Bi5La3O12 in I-43m, no. 217 | DFT-r2SCAN | highest polar longitudinal optical phonon frequency 631 cm^-1
Ba2F6Pd in Cmce, no. 64 | DFT-r2SCAN | highest polar longitudinal optical phonon frequency 563 cm^-1
GeMn2O6Zn in R3, no. 146 | r2SCAN+U and HSE06 | highest polar longitudinal optical phonon frequency 676 cm^-1
AsCa2O7V in Cm, no. 8 | DFT-r2SCAN | highest polar longitudinal optical phonon frequency 992 cm^-1
GaMgS4Y in Imma, no. 74 | DFT-r2SCAN | highest polar longitudinal optical phonon frequency 394 cm^-1
AuO8RbSe2 in C2/m, no. 12 | DFT-r2SCAN | highest polar longitudinal optical phonon frequency 995 cm^-1
Cl5Cs3Zn in I4/mcm, no. 140 | r2SCAN and r2SCAN+rVV10 | highest polar longitudinal optical phonon frequency 310 cm^-1
ordered Hg0.5Cd0.5S in P-4m2, no. 115 | r2SCAN and r2SCAN+rVV10 | highest polar longitudinal optical phonon frequency 283 cm^-1
Zn4B2S6O25 in P-3 | DFT-r2SCAN | highest polar longitudinal optical phonon frequency 1477 cm^-1
B2GdLi3O6 in P21/c, no. 14 | r2SCAN and HSE06 | highest polar longitudinal optical phonon frequency 1424 cm^-1
Co2V2O7 in P21/c | r2SCAN+U and HSE06 | highest polar longitudinal optical phonon frequency 986 cm^-1
CaFeLaO6W in P1, no. 1 | r2SCAN+U and HSE06 | highest polar longitudinal optical phonon frequency 765 cm^-1